Computed values

Calculations on the gas-phase ligand exchange MoH2(EtCp)2 + Al(CH3)3 → MoH(EtCp)2(CH3) + AlH(CH3)2 with r²SCAN-D4//ωB97X-D3(BJ) (remark: not checked against measurements) yield an enthalpy of the singlet transition state relative to the separated reactants at 298 K of 135.5 kJ mol⁻¹. With ωB97M-V//ωB97X-D3(BJ), we obtain for the gas-phase reaction Hf(MeCp)2(CH3)2 + Si(OH)(CH3)(OSiH3)2 → Hf(OSi(CH3)(OSiH3)2)(MeCp)2(CH3) + CH4 (second reactant: a molecular model of a silanol beside a methyl; surface modeled: a low-k organosilicate) (remark: not checked against measurements) an enthalpy of the singlet transition state relative to the separated reactants at 298 K of 0.0 kJ mol⁻¹. With PBE0-D3(BJ)//ωB97X-D3(BJ), we obtain for the gas-phase protolysis Ru(MeCp)2 + HCOOH → Ru(HCOO)(MeCp) + MeCpH (MeCpH: 1-methylcyclopentadiene) (remark: the same calculation in ωB97M-V missed its lab check on activation energies; the saddle lies below the separated products) an enthalpy of the singlet transition state relative to the separated reactants at 298 K of 170.8 kJ mol⁻¹. Calculations on the abstraction reaction B(CH$_3$)$_3$ + Cl → B(CH$_2$)(CH$_3$)$_2$ + HCl in the gas phase with CCSD(T)//ωB97X-D3(BJ) (remark: the same calculation in ωB97M-V missed its lab check on activation energies; a lower saddle may exist) yield a 298 K activation enthalpy for the doublet channel measured from the separated-reactant asymptote of -12.2 kJ mol⁻¹.